Simulation summary

A Si dangling bond (backed by two Si and one Ge, a model of the Pb1 centre) near the interface of SiO₂ on strained Si₀.₅Ge₀.₅(001), lattice-matched in-plane to Si (1.0 Å into the Si0.5Ge0.5 from interface 1, total charge 0, reaction: Si• + H2O → Si-OH + H) was studied in HISS (remark: one path at one site in one model; the bonds that change differ from those named; the released atom ends up bonded, not free; an end point may not be fully relaxed; not checked against measurements), where its relative energy of the initial state (zero: separated neutral dangling bond and H₂O gas molecule) equals -0.16 eV and its transition-state energy, E_TS, with the bare neutral dangling bond and H₂O in the gas phase as the energy zero equals 1.75 eV.

Within HISS, a Ga dangling bond back-bonded to three N atoms near the interface of SiO₂ on the polar faces of Al₀.₂₅Ga₀.₇₅N (0.6 Å into the Al0.25Ga0.75N from interface 1, the metal face, (0001), of Al0.25Ga0.75N against SiO2, total charge 0, reaction: Ga• + H2O → Ga-OH + H) (remark: one path at one site in one model; the released atom ends up bonded, not free; not checked against measurements) is found to have a relative energy of the initial state (zero: separated neutral dangling bond and H₂O gas molecule) of -2.31 eV and a transition-state energy, E_TS, with the bare neutral dangling bond and H₂O in the gas phase as the energy zero of -0.30 eV.